Formula & Case & Functional & Remark & Co–As stretching force constant for the 4 nearest As neighbors [eV/Å²] \\
\hline
indium arsenide & cobalt on the indium site, charge -1, 3 unpaired electrons & r²SCAN & the host's gap nearly or wholly closes in this functional & 4.4 \\